Computed values

Calculations on Y2SnP in R-3m with r2SCAN+rVV10 yield a mean interband ε″ (800–2500 nm) of 23. With r2SCAN+rVV10, we obtain for LiTlSbBr6 in P312 a Fermi-level density of states g(E$_{F}$) in the presence of SOC of 0.60 per eV per atom. Calculations on Al$_{3}$CuPd$_{2}$Hf$_{3}$ in P-62m with DFT-r2SCAN yield a real permittivity ε′ at 633 nm of 0.39 and an imaginary permittivity ε″ at 633 nm of 28. With r2SCAN shifted to the HSE06 gap, we obtain for Cd$_{3}$MgO$_{4}$ in Pmmm a long-wavelength refractive index of 2.13, a high-frequency dielectric constant ε$_{∞}$ of 4.55, a n at 589 nm of 2.24, a Δn(λ → ∞) of 0.036, a birefringence at 589 nm of 0.056 and a photon energy hν at the 1 per micron onset of direct absorption of 2.77 eV. With DFT-r2SCAN, we obtain for In$_{2}$ZnNi$_{2}$ in P-3m1 a number of electrons in occupied 3d states per Ni atom of 9.0, a normalized first moment of the occupied Ni 3d projected density of states about E$_{F}$ of -1.65 eV, a number of electrons in occupied 3d states per Zn atom of 10, a normalized first moment of the occupied Zn 3d projected density of states about E$_{F}$ of -7.22 eV, a number of electrons in occupied 5s states per In atom of 1.2 and a normalized first moment of the occupied In 5s projected density of states about E$_{F}$ of -6.13 eV. With DFT-r2SCAN, we obtain for ScNbB3 in Cmcm a stiffness matrix element C$_{11}$ of 428 GPa, a stiffness matrix element C$_{12}$ of 110 GPa, a stiffness matrix element C$_{13}$ of 110 GPa, a stiffness matrix element C$_{22}$ of 526 GPa, a stiffness matrix element C$_{23}$ of 69.5 GPa and a stiffness matrix element C$_{33}$ of 541 GPa. Calculations on Rh$_{2}$CoF$_{11}$ in Iba2 with r2SCAN+U+rVV10 yield a number of electrons in occupied 3d states per Co atom of 7.0, a normalized first moment of the occupied Co 3d projected density of states about E$_{F}$ of -3.02 eV, a number of electrons in occupied 4d states per Rh atom of 6.5, a normalized first moment of the occupied Rh 4d projected density of states about E$_{F}$ of -3.95 eV, a number of electrons in occupied 2p states per F atom of 5.5 and a normalized first moment of the occupied F 2p projected density of states about E$_{F}$ of -3.78 eV. With r2SCAN shifted to the HSE06 gap, we obtain for Np$_{3}$MgRb$_{2}$O$_{12}$ in R-3m a long-wavelength refractive index of 1.96, a high-frequency dielectric constant ε$_{∞}$ of 3.86, a n at 589 nm of 2.03, a Δn(λ → ∞) of 0.077, a birefringence at 589 nm of 0.117 and a ν$_{d}$ of 18. With DFT-r2SCAN, we obtain for Nb4InB2P in P-6m2 a number of electrons in occupied 4d states per Nb atom of 4.1, a normalized first moment of the occupied Nb 4d projected density of states about E$_{F}$ of -2.72 eV, a number of electrons in occupied 5s states per In atom of 1.1, a normalized first moment of the occupied In 5s projected density of states about E$_{F}$ of -5.37 eV, a number of electrons in occupied 5p states per In atom of 2.1 and a normalized first moment of the occupied In 5p projected density of states about E$_{F}$ of -2.59 eV. Calculations on PtGd$_{4}$Si$_{3}$ in Pm with DFT-r2SCAN yield a Fermi-level density of states g(E$_{F}$) in the presence of SOC of 0.56 per eV per atom. Calculations on RhNi$_{3}$Mg$_{2}$ in P6$_{3}$/mmc with DFT-r2SCAN yield a mean atomic volume of 13.5 Å3/atom. Calculations on Sn$_{4}$In$_{3}$AgSr$_{2}$ in P-4m2 with DFT-r2SCAN yield an average Bader charge of Sr of 1.45 e, an average Bader charge of Ag of -0.47 e, an average Bader charge of In of -0.14 e and an average Bader charge of Sn of -0.50 e. With r2SCAN+rVV10, we obtain for BaY2Se4 in Cmcm a stiffness matrix element C$_{44}$ of 26.0 GPa, a stiffness matrix element C$_{55}$ of 28.9 GPa and a stiffness matrix element C$_{66}$ of 43.2 GPa. With r2SCAN+rVV10, we obtain for C$_{10}$H$_{13}$ClN$_{6}$O$_{3}$ in P-1 an effective hole mass at 18 degrees from the direction perpendicular to the a–c plane of 7.3 m_e and an effective hole mass along a direction 11° from the a axis of 14 m_e. With DFT-r2SCAN, we obtain for La2Au3 in I4/mmm an average Bader charge of La of 1.57 e and an average Bader charge of Au of -1.05 e. Calculations on ZnAu$_{8}$Mg$_{2}$ in Immm with DFT-r2SCAN yield a worst-axis ρ$_{0λ}$ of 18.8 ×10⁻¹⁶ Ω m².